First-principles data

SiO2(101) surface (α-cristobalite) bearing 4.9 OH/nm² as single silanols, reaction O-Mn(C5H5)* + H2O → O-Mn(OH)* + CpH (co-reactant's ligand exchange; following O-H* + MnCp2 → O-Mn(C5H5)* + CpH; the grafted Mn is bonded to one O and one OH of the surface), 1.63 nm² surface cell by transition-state theory on ωB97M-V//r2SCAN+rVV10 (remark: r2SCAN+rVV10 missed its lab check on barriers; a lower path may exist; the products lie above the transition state; the reference surface isn't in its lowest form; the reference surface relaxed to a lower form) → lg(k/s⁻¹), adsorbed state → TS, at 300 °C 6.4, lg(k/s⁻¹), adsorbed state → TS, at 400 °C 7.4
otherwise clean Ge(001)-2×1, reaction SiH2Cl* → SiHCl* + H* (decomposition of an adsorbed fragment; the group's H moves to a surface Ge atom that is three or more bonds from its site, and its Si atom bonds to a surface Ge atom that is two bonds from its site) at the two atoms of one dimer (Ge-SiH2Cl and Ge-Cl), 2.56 nm² cell by transition-state theory on r2SCAN+rVV10 (remark: this method missed its lab check on barriers; a higher saddle may lie on the way; a state with two lone dangling bonds may have a lower, spin-polarized form; other bonds change too; the reference surface relaxed to a lower form) → decadic logarithm of the kinetic constant for passing over the barrier, k in s⁻¹, at 300 °C 1.6, decadic logarithm of the kinetic constant for passing over the barrier, k in s⁻¹, at 400 °C 3.3, decadic logarithm of the kinetic constant for passing over the barrier, k in s⁻¹, at 500 °C 4.5
β-Si3N4(0001) with 6.0 NH2 and 6.0 NH per nm², reaction N-Si(SiCl3)Cl2* + N2H4 → N-Si(SiCl3)Cl(NHNH2)* + HCl (co-reactant's ligand exchange; following N-H* + Si2Cl6 → N-Si(SiCl3)Cl2* + HCl; the grafted Si is bonded to one NH of the surface; SiCl3 = trichlorosilyl), 1.50 nm² cell by transition-state theory on ωB97M-V//r2SCAN+rVV10 with a CCSD(T) cluster correction (remark: r2SCAN+rVV10 missed its lab check on barriers; a higher saddle may lie on the way; the products lie above the transition state) → lg(k/s⁻¹), adsorbed state → TS, at 300 °C 6.9, lg(k/s⁻¹), adsorbed state → TS, at 400 °C 8.0
Si(100)-(2×1):H, one H per surface dimer atom, reaction Si-H* + Sb(OEt)3 → Si-Sb(OEt)2* + EtOH (ligand exchange on a hydrogen-ended surface), 1.18 nm² surface cell by transition-state theory on ωB97M-V//r2SCAN+rVV10 (remark: not checked against measurements) → lg(k/s⁻¹), adsorbed state → TS, at 100 °C -2.1, lg(k/s⁻¹), adsorbed state → TS, at 200 °C 1.1, lg(k/s⁻¹), adsorbed state → TS, at 300 °C 3.1, lg(k/s⁻¹), adsorbed state → TS, at 400 °C 4.5
bare (0001) surface of α-Al2O3, reaction WF5* → WF4* + F* (further dissociation; following WF6 → WF5* + F*; the grafted W is bonded to three O of the surface), 1.37 nm² surface cell by transition-state theory on ωB97M-V//r2SCAN+rVV10 (remark: not checked against measurements; a lower path may exist; the starting surface has a lower form) → decadic logarithm of the kinetic constant for passing over the barrier, k in s⁻¹, at 100 °C 11.8, decadic logarithm of the kinetic constant for passing over the barrier, k in s⁻¹, at 200 °C 12.0
hydroxylated monoclinic HfO2(-111) surface bearing 2.3 terminal OH and 2.3 bridging OH per nm², reaction O-H* + NbF5 → O-NbF4* + HF (first ligand exchange), 1.31 nm² supercell by transition-state theory on HSE06-D3(BJ)//r2SCAN+rVV10 (remark: r2SCAN+rVV10 missed its lab check on barriers; other bonds change too; the products lie above the transition state) → log10(k_f/s⁻¹) at 100 °C starting from the adsorbed pre-reaction complex 0.1, log10(k_f/s⁻¹) at 200 °C starting from the adsorbed pre-reaction complex 2.8, log10(k_f/s⁻¹) at 300 °C starting from the adsorbed pre-reaction complex 4.5, log10(k_f/s⁻¹) at 400 °C starting from the adsorbed pre-reaction complex 5.8
hydroxylated β-Ga2O3(010), with 5.8 terminal OH and 5.8 bridging OH per nm², reaction O-H* + SnCl4 → O-SnCl3* + HCl (first ligand exchange), 1.37 nm² cell by transition-state theory on HSE06-D3(BJ)//r2SCAN+rVV10 (remark: r2SCAN+rVV10 missed its lab check on barriers; the products lie above the transition state) → lg(k/s⁻¹), adsorbed state → TS, at 100 °C -5.0, lg(k/s⁻¹), adsorbed state → TS, at 200 °C -1.3, lg(k/s⁻¹), adsorbed state → TS, at 300 °C 1.2, lg(k/s⁻¹), adsorbed state → TS, at 400 °C 2.8
otherwise H-terminated 3C-SiC(001)-(2×1) surface, reaction SiH3* + H* → SiH2* + H2(g) (elimination from an adsorbed fragment; the group's H leaves with the other site's H) at the two atoms of one dimer (Si-SiH3 and Si-H), 1.52 nm² surface cell by transition-state theory on r2SCAN+rVV10 (remark: not checked against measurements) → decadic logarithm of the kinetic constant for passing over the barrier, k in s⁻¹, at 1100 °C 2.8, decadic logarithm of the kinetic constant for passing over the barrier, k in s⁻¹, at 1350 °C 4.4, decadic logarithm of the kinetic constant for passing over the barrier, k in s⁻¹, at 1600 °C 5.6